Calculated properties

Task: estimate the r2SCAN molecular dynamics result for the recoil ejection of NH3 from the surface of β-Si3N4(0001) with 6.0 NH2 and 6.0 NH per nm², after adding 1.3 HF per nm² (1.50 nm² cell at 0 K, NH3 (no covalent bonds to the surface, N 0.64 Å under the highest atom) kicked as a whole along the outward normal) (remark: not checked against measurements).
Answer: estimated kinetic energy of outward center-of-mass motion of escaped NH3 for a recoil of 0.5454 eV 0.11 eV and estimated kinetic energy of outward center-of-mass motion of escaped NH3 for a recoil of 0.909 eV 0.48 eV